Calculated properties

DFT (r2SCAN) run on FeCoZnGe (I-4m2, no. 119) finished: volume per atom = 12.0 A^3/atom